Simulation summary

crystal, case, method, remark, result
gas-phase reaction Ir(EtCp)(cod) + H2O → Ir(OH)(cod) + EtCpH, "cod: 1,5-cyclooctadiene", ωB97M(2)//PBE0-D3(BJ), not checked against measurements; the saddle lies below the separated products; the barrier from the reactants' complex may be much higher, "one-step enthalpic barrier at 298 K, measured from the isolated reactants 133.8 kJ mol⁻¹"
gas-phase abstraction Ru(cymene)(tmm) + OH → Ru(cyclo[C(CH(CH2)(CH3))CHCHC(CH3)CHCH])(tmm) + H2O, "cymene: p-cymene, tmm: trimethylenemethane", PBE0-D3(BJ)//ωB97X-D3(BJ), the same calculation in ωB97M-V missed its lab check on activation energies, enthalpy barrier at 298 K with respect to the free reactants on the doublet potential energy surface -17.5 kJ mol⁻¹
gas-phase reaction Ag(NEt2) → AgH + EtN=CHMe, -, ωB97M(2)//PBE0-D3(BJ), not checked against measurements, Δ‡H at 298 K (one step) 149.0 kJ mol⁻¹
the gas-phase reaction Sn(OtBu)4 + HF → SnF(OtBu)3 + tBuOH, -, ωB97M(2)//PBE0-D3(BJ), not checked against measurements; the reactants first form a complex; the barrier from the reactants' complex may be much higher, "one-step enthalpic barrier at 298 K, measured from the isolated reactants -18.7 kJ mol⁻¹"
gas-phase reaction InCl2(NiPr2) → InHCl2 + iPrN=CMe2, -, ωB97M(2)//PBE0-D3(BJ), not checked against measurements, Δ‡H at 298 K (one step) 137.7 kJ mol⁻¹
gas-phase reaction Co(iPr-amd)2 → CoH(iPr-amd) + CH3CH(CH3)NC(CH3)NC(CH3)CH3, "iPr-amd: N,N'-diisopropylacetamidinate", ωB97M-V//PBE0-D3(BJ), this method missed its lab check on main-group barriers; the saddle lies below the separated products, "one-step enthalpy of activation, 298 K 158.5 kJ mol⁻¹"
the gas-phase reaction cyclo[C(CH2CH3)CH2CH2CH2CH] → cyclo[C(CH2CH3)CHCH2CHCH] + H2, -, r2SCAN+rVV10//PBE0-D3(BJ), the same calculation in ωB97M-V missed its lab check on main-group barriers, "one-step enthalpy of activation, 298 K 222.4 kJ mol⁻¹"
gas-phase reaction Ti(NEtMe)(OMe)3 → Ti(NHMe)(OMe)3 + C2H4, -, ωB97M-V//PBE0-D3(BJ), not checked against measurements, "Δ‡H at 298 K (one step) 278.7 kJ mol⁻¹; Δ‡G (one step, 298 K, 1 bar) 279 kJ mol⁻¹; Δ‡G (one step, 500 K, 1 bar) 279 kJ mol⁻¹; Δ‡G (one step, 700 K, 1 bar) 279 kJ mol⁻¹"